Calculations on Na<sub>2</sub>NbVS<sub>4</sub> (space group P-6m2, #187) with r2SCAN meta-GGA yield a formation energy of -1.35 eV/atom.

Calculations on C<sub>4</sub>H<sub>3</sub>BrN<sub>2</sub> (space group P2<sub>1</sub>/c, #14) with rVV10 yield a formation energy of -0.01 eV/atom.

Calculations on C6H7ClO3 (space group P1) with r2SCAN meta-GGA (remark: doubtful: it includes the strain energy of another functional's geometry) yield a formation energy of -0.29 eV/atom.

With PET-OMat-S (machine-learned potential), we obtain for Li<sub>2</sub>ZnSiS<sub>2</sub>Te<sub>2</sub> (space group C2, #5) a formation energy of -0.75 eV/atom.

With rVV10, we obtain for C<sub>10</sub>H<sub>4</sub>N<sub>4</sub>S<sub>4</sub> (space group P2<sub>1</sub>/c, #14) a formation energy of 0.06 eV/atom.

With MACE-MPA-0 (machine-learned potential), we obtain for Zn<sub>7</sub>Cu (space group Fmmm, #69) a formation energy of -0.02 eV/atom.

With DFT (PBEsol), we obtain for AgAu<sub>2</sub>AsS<sub>4</sub> (space group Pmn2<sub>1</sub>, #31) a formation energy of 0.02 eV/atom.

Calculations on BaSrZr<sub>2</sub>O<sub>6</sub> (space group Pmm2, #25) with DFT (PBEsol) yield a formation energy of -3.39 eV/atom.

Calculations on TaRh4Al5 (space group P4/mmm) with HSE06 hybrid DFT (remark: doubtful: it includes the strain energy of another functional's geometry) yield a formation energy of -1.15 eV/atom.

With r2SCAN meta-GGA, we obtain for BaHg<sub>2</sub>BiSb (space group P2<sub>1</sub>/m, #11) a formation energy of -0.46 eV/atom.

Calculations on TiV<sub>3</sub>Rh<sub>12</sub> (space group Im-3m, #229) with r2SCAN meta-GGA yield a formation energy of -0.49 eV/atom.

With DFT (PBEsol), we obtain for SrMg<sub>2</sub>Ni (space group Cmcm, #63) a formation energy of -0.09 eV/atom.